r2SCAN gives an O atom (of a hydroxyl; neighbours Ga at 1.88 Å (which has 4 O), In at 2.17 Å (5 O); H at 0.983 Å; 0.98 Å from the defect) at an O vacancy holding two H (charge +2; as one H on metal and a hydroxyl; the missing O was bonded to 1 In and 2 Ga; nearest metals Ga at 1.9 Å, In at 1.9 Å, Ga at 3.1 Å, Ga at 3.2 Å and Ga at 3.6 Å) in amorphous phase of In-Ga-Zn-O with 2:3:1 cation stoichiometry (remark: not checked against measurements; a learned potential made the glass; includes a lasting rearrangement of the glass; without the cell's charged background, about 0.2 eV higher per unit of positive charge; with the core hole its sign may differ) an initial-state O 1s binding-energy shift (relative to its element's mean in the defect-free film) of 0.69 eV and an initial-state O 1s binding-energy shift (relative to the same atom without the defect) of 0.82 eV.
r2SCAN+rVV10 predicts that polar Pca2₁ ZrO2 containing Tb on 12.5% of cation sites together with compensating O-site vacancies on 3.12% of O sites (fully relaxed, single Zr28Tb4O62 SQS) (remark: not checked against measurements; a more distorted form of the stress-free polar phase is lower) has a mean optical permittivity of 4.88.
rev-vdW-DF2//r2SCAN+rVV10 gives the reaction Si(OiPr)3* + iPrOH(g) → Si(OiPr)4* + H* (on O) at a top Si atom (originally bonded to 4 O) on amorphous SiO2 with 1.4 free OH groups per square nanometre (surface unit cell of 1.45 nm²) (remark: not checked against measurements; a state may be metastable; another Si also takes a fifth neighbour, which the equation doesn't show; one patch of a glass that a learned potential made; the site is in a strained three-membered ring; the surface is metastable, as it has a lower form) a reaction energy of the ligand's uptake of -0.37 eV.
HSE06 on r2SCAN geometries gives an H atom (neighbours Zn at 1.76 Å (which has 3 O), In at 1.91 Å (5 O), In at 2.01 Å (5 O); nearest O at 2.49 and 2.57 Å) at an O vacancy with one H 3.6 Å away (charge -1; as H on metal; the missing O was bonded to 2 In and 1 Zn; the metals nearest to the vacant site are In at 1.6 Å, In at 2.1 Å, In at 2.2 Å, Zn at 2.6 Å and Zn at 3.1 Å) in amorphous phase of In-Ga-Zn-O with 3:1:1 cation stoichiometry (remark: such values missed their lab check, which had only other elements; a learned potential made the glass; it may ionize in a larger cell; metals trap two of the electrons, and in HSE06 such forms are almost never as stable as charge +1) a quadrupole coupling C_Q of ²H of -0.050 MHz and a field-gradient asymmetry η of 0.10.
HSE06 gives interstitial H near the pseudomorphic In0.5Ga0.5P/GaAs(001) interface (distance from interface 1 4.2 Å into GaAs, charge +1 structure bonded to 1 As + 1 Ga, charge -1 structure bonded to 1 Ga) (remark: one site in one model; a metastable level; this method missed its lab check) a transition level above valence band of GaAs (+1/0) of 1.22 eV, a transition level below conduction band of GaAs (+1/0) of 0.03 eV, a transition level above valence band of In0.5Ga0.5P (+1/0) of 1.57 eV and a transition level below conduction band of In0.5Ga0.5P (+1/0) of 0.19 eV.
RPBE//rev-vdW-DF2 predicts that CH3CH2OH adsorbed on Mo(110) precovered with 1.1 PhMe per nm² (1.75 nm² surface supercell) (remark: the same calculation in rev-vdW-DF2 missed its lab check on clean surfaces) has an adsorption energy (negative if bound) of -0.09 eV.
PBE0-D3(BJ)//ωB97X-D3(BJ) predicts that the gas-phase dissociative electron attachment e⁻ + As(OH)(OiPr)2 → As(OH)(OiPr)⁻ + OiPr (remark: not checked against measurements) has a thermochemical threshold energy at 0 K of 2.47 eV.
r2SCAN+rVV10//rev-vdW-DF2 gives the reaction Ni(dmap)2* → Ni(CH3N(CH3)CHCH(CH3)O)(dmap)* + H* on Ni/Si-terminated NiSi(111) precovered with 2.6 H per nm² (1.54 nm² cell, dmap: 1-dimethylamino-2-propoxide) (remark: the same calculation in rev-vdW-DF2 missed its lab check on clean surfaces' barriers; the clean surface was searched harder than the layer; further bonds break past the saddle) an energy of the transition state less that on the clean surface, both relative to the gas of 0.75 eV.
HSE06//r2SCAN+rVV10 gives the reaction I(g) → I(surface) on I adsorbed on clean Si(111)-2×2 (adatom and rest-atom structure), 2.6 atoms/nm² (surface unit cell of 1.53 nm²) (remark: r2SCAN+rVV10 missed its lab check on metals; a rebuilt layer, which a real surface needn't reach) a mean reaction energy (from zero up to this coverage) of -2.97 eV.
r2SCAN gives Pt_Si in orthorhombic Si2CN4 (silicon carbodiimide nitride) [Aea2, orthorhombic] (remark: the spin is unsure) a unpaired electrons (charge -4) of 0.0, a local moment on the Pt atom (charge +1, in its PAW sphere) of 0.30 μB, a local moment on the Pt atom (charge -1, in its PAW sphere) of 0.52 μB, a local moment on the Pt atom (charge -2, in its PAW sphere) of 1.12 μB and a local moment on the Pt atom (charge -3, in its PAW sphere) of 0.59 μB.
LAK on r2SCAN geometries predicts that an O atom (bonded to 1 In, 1 Ga and 1 Zn; 2.83 Å from the defect) at an O vacancy with one H 2.3 Å away (charge -1; as H on metal; the missing O was bonded to 3 In and 1 Ga; the metals nearest to the vacant site are In at 1.9 Å, In at 1.9 Å, Ga at 2.1 Å, In at 2.6 Å and Ga at 3.6 Å) in amorphous InGaZnO4 (remark: such values missed their lab check; a learned potential made the glass; it may ionize in a larger cell; metals trap two of the electrons, and in HSE06 such forms are almost never as stable as charge +1; the sign means little, as η is near 1) has a quadrupole coupling C_Q of ¹⁷O of -5.35 MHz.
r2SCAN gives the O_i–W_In pair in bixbyite indium sesquioxide (energetically preferred configuration in each charge state) (remark: not checked against measurements) a lowest principal value of the elastic dipole (positive if it expands the crystal) (charge +3, Fermi level at the valence band top) of 5.0 eV, a middle principal value of the elastic dipole (positive if it expands the crystal) (charge +3, Fermi level at the valence band top) of 8.0 eV and a highest principal value of the elastic dipole (positive if it expands the crystal) (charge +3, Fermi level at the valence band top) of 11.2 eV.
harmonic transition-state theory on optB88-vdW//rev-vdW-DF2 predicts that the reaction AlH(N(CH3)3)* → AlH* + N(CH3)3* on Al/Ru-terminated RuAl(110) (remark: the same calculation in rev-vdW-DF2 missed its lab check on barriers) has a log10 of the forward rate constant in s⁻¹ (200 °C) of 3.5, a log10 of the forward rate constant in s⁻¹ (300 °C) of 5.3, a log10 of the forward rate constant in s⁻¹ (400 °C) of 6.6 and a log10 of the backward rate constant in s⁻¹ (300 °C, per site at unit coverages) of 8.8.
DD-RSH-CAM gives Na on In's site in InAl3As4 [P-43m] (an ordered alloy) (remark: this charge state isn't settled) a distance from the Na atom to its nearest neighbour, As (charge +1) of 2.77 Å and a displacement of the Na atom from the lattice site (charge +1) of 0.07 Å.
RPBE ΔSCF on r2SCAN+rVV10 geometries predicts that an O atom (in C6O5W; bonded to C; O-C 1.14 Å) of reacted W(CO)6 (split into C6O5W (on Si and Ti) and O (on Si and Ti)) on clean C54 TiSi2(001) surface (areal coverage of 0.64 per square nanometer) (remark: its lab check passed, but had no case like this; the thin slab distorts; the surface is metastable, as it has a lower form; other products may be lower) has a core-level O 1s binding energy (from the Fermi level, calibrated to one measured line) of 533.18 eV.
RPBE on rescaled r2SCAN geometries predicts that a pair of substitutional Zn and F atoms on the Cu sublattice of cubic Cu (copper) [Fm-3m, cubic] (supercell of 108 sites, pair 3.94 Å apart on sites 3.57 Å apart, no host atom adjacent to both) (remark: the same calculation in r2SCAN missed its lab check on indium's pairs in Cu and Ag) has a binding energy (positive if they attract) of 0.015 eV.
r2SCAN+rVV10 gives SF6 on clean Pd(111) (intact molecule, surface coverage 0.95 nm^-2) a net Bader charge on the adsorbate of -0.05 e and a work function change on adsorption of -0.18 eV.
optB88-vdW on rev-vdW-DF2 geometries gives an ordered monolayer of the carboxylic acid C11H5F17O2 (R-COOH → RCOO* + ½ H2, R = 1H,1H,2H,2H-perfluorodecyl) on clean niobium (110) surface (molecules packed at 3.72 per nm², 2 to a cell) (remark: not checked against measurements; a carboxylate has bent over, and binds through its carbon too) a reaction energy per molecule (from the uncoated surface and the gas, negative if favourable) of -4.33 eV.
r2SCAN predicts that an N vacancy near the interface of Al2SiO5 on GaN(0001) (4.1 Å into the GaN from interface 1, the Ga face, (0001), of GaN against Al2SiO5, at a site bonded to 4 Ga, Fermi level at the VBM of GaN, against N2 molecules) (remark: one site in one model; not checked against measurements) has a formation energy (charge +3) of 2.14 eV, a formation energy (charge +2) of 2.01 eV, a formation energy (charge +1) of 1.87 eV, a formation energy (charge 0) of 4.15 eV and a formation energy (charge -1) of 6.63 eV.
TASK predicts that V_O + H near the interface of o-HfO2(100) on amorphous SiO2 (at a depth of 0.3 Å in orthorhombic HfO2, measured from interface 1) (remark: one site in one model; shallow levels aren't counted; the passivant doesn't stay bonded at the defect; includes a wider rearrangement of the stack; its depth differs with its charge) has a stable charge with the Fermi level at the VBM of orthorhombic HfO2 of 3 e and a stable charge with the Fermi level at the CBM of orthorhombic HfO2 of -1 e.
r2SCAN on r2SCAN+rVV10 geometries gives one Cl2 molecule in organosilica glass (SiCOH) with equimolar CH3 and Si (model composition Si22C22O33H66) (one amorphous cell, at the diffusion path's bottleneck, nearest atom 1.09 Å from its center in the gas-free matrix, minimum penetrant–matrix distance Cl–H 2.66 Å) (remark: not checked against measurements; the glass is a bond-switching model; for the intact gas, which may also react with the glass; a lower path may be missing) a barrier to permeation (highest point of the easiest path through the glass, relative to the free gas) of 1.43 eV and a barrier to diffusion (highest point of the easiest path through the glass, relative to the lowest site) of 1.41 eV.
PBEsol predicts that the band of the antisymmetric Ge-H stretch of GeH3 bonded to Ge (4 modes per cell) at the reacting site after the step Ge2H6(g) → GeH3* + GeH3* (at the two atoms of one dimer (bare Ge and bare Ge)) on otherwise H-covered Ge(001)-2×1 (2.6 nm² cell) (remark: the product may have lower forms) has a harmonic wavenumber (intensity-weighted mean) of 2082 cm-1.
B3LYP-D4/C-PCM predicts that INT2 for Ti–O cleavage by H3PO4 in the TiO2 cluster model Ti(OH)3-OTi(OH)3 in aqueous solution (no further explicit waters, etchant at 1 mol/L, a path on which the metal first binds the new group; at this point: with the bond whole and a new group other than water on the metal) has a Ti-O distance (bond to the leaving group) of 1.827 Å.
r2SCAN gives the La_Al–Ga_Al pair in α-aluminium oxide [R-3c, rhombohedral] (charge -2, atom: Ga with 6 O at 2.06 to 2.51 Å, part of the defect) a Bader charge of Ga (ground state) of 0.81 e.